crystal; space group; system; functional; remark; result
sinoite (Si₂ON₂); -; Ca_Si center, optimal growth conditions for doping, Ca at -3.19 eV and Si at -1.6 eV on a chemical-potential scale where the pure elements are 0; r2SCAN with HSE06 band edges + a polaron self-interaction correction; "not converged with the cell's size; not checked against measurements"; ΔEf(q = -1) with the Fermi energy at the VBM 8.97 eV
rutile GeO2; P42/mnm; Ce on Ge's site, in the growth that favours it most, with chemical potentials relative to the elements of -8.97 eV for Ce and -3.25 eV for Ge; r2SCAN with HSE06 band edges + a polaron self-interaction correction; not checked against measurements; ΔEf(q = +1) with the Fermi energy at the VBM 3.35 eV
alpha-SnO; P4/nmm, tetragonal; Pd_Sn center, optimal growth conditions for doping, Pd at -1.1 eV and Sn at 0 eV on a chemical-potential scale where the pure elements are 0; r2SCAN+rVV10 with HSE06 band edges; "an unsure finite-size correction; not checked against measurements"; "ΔEf(q = -2) with the Fermi energy at the VBM 3.62 eV; ΔEf(q = -3) with the Fermi energy at the VBM 4.82 eV"
cadmoselite (CdSe); -; Cuᵢ center, dopant-favourable growth limit, μ_Cu − μ_Cu(elemental) = 0 eV; r2SCAN+rVV10 with HSE06 band edges; "a lower state may be missing; the defect may not keep this charge in a larger cell; not checked against measurements"; ΔEf(q = +2) with the Fermi energy at the VBM 0.34 eV
HfSiO4; I41/amd; Bi on Hf's site, in the growth that favours it most, with chemical potentials relative to the elements of -1.9 eV for Bi and -9.45 eV for Hf; r2SCAN with HSE06 band edges; not checked against measurements; "ΔEf(q = +1) with the Fermi energy at the VBM 0.37 eV; ΔEf(q = -1) with the Fermi energy at the VBM 4.27 eV; energy of defect formation with the Fermi level at the gap centre 0.65 eV"
InAl7N8; Cm; Fe on In's site, an ordered alloy, with chemical potentials relative to the elements of -0.05 eV for Fe and 0 eV for In; r2SCAN with HSE06 band edges; "an unsure finite-size correction; not checked against measurements"; ΔEf(q = -2) with the Fermi energy at the VBM 9.06 eV
tetragonal BaTiO3; P4mm; interstitial F, in the growth that favours it most, with chemical potentials relative to the elements of -3.38 eV for F; r2SCAN with HSE06 band edges; "the perfect host is probably unstable at 0 K; a lower state may be missing; the guest may have taken a host atom's site; not checked against measurements"; ΔEf(q = +2) with the Fermi energy at the VBM 0.38 eV
beta-Si₃N₄; -; Re_Si center, each chemical potential set to the energy per atom of the pure element; HSE; "an unsure finite-size correction; a hybrid suits this metal reservoir poorly; not checked against measurements"; ΔEf(q = -5) with the Fermi energy at the VBM 29.18 eV
3R-MoS2; R3m; Cu on Mo's site, in the growth that favours it most, with chemical potentials relative to the elements of -0.49 eV for Cu and -2.82 eV for Mo; r2SCAN+rVV10 with HSE06 band edges; "an unsure finite-size correction; not checked against measurements"; "ΔEf(q = -3) with the Fermi energy at the VBM 6.83 eV; ΔEf(q = -4) with the Fermi energy at the VBM 8.63 eV"
2H-WSe₂; -; Oᵢ center, dopant-favourable growth limit, μ_O − μ_O(elemental) = -2.5 eV; r2SCAN+rVV10 with HSE06 band edges; "a lower state may be missing; the defect may not keep this charge in a larger cell; not checked against measurements"; ΔEf(q = -2) with the Fermi energy at the VBM 5.70 eV
monoclinic As₂Se₃; C2/m, monoclinic; Sb_As center, Wyckoff 4i, first shell of 3 Se, mean neighbour distance 2.47 Å, at the chemical-potential limit most favourable to the defect (Sb: -0.41 eV, As: 0 eV, zero = pure element); r2SCAN+rVV10 with HSE06 band edges; not checked against measurements; "ΔEf(q = 0) with the Fermi energy at the VBM 0.00 eV; energy of defect formation with the Fermi level at the gap centre 0.00 eV"
t-ZrO₂; -; Mo_Zr center, optimal growth conditions for doping, Mo at 0 eV and Zr at -4.82 eV on a chemical-potential scale where the pure elements are 0; r2SCAN with HSE06 band edges; not checked against measurements; "ΔEf(q = +2) with the Fermi energy at the VBM -5.20 eV; ΔEf(q = +1) with the Fermi energy at the VBM -2.32 eV; ΔEf(q = 0) with the Fermi energy at the VBM 0.83 eV; ΔEf(q = -1) with the Fermi energy at the VBM 5.93 eV; ΔEf(q = -2) with the Fermi energy at the VBM 11.19 eV; energy of defect formation with the Fermi level at the gap centre 0.50 eV"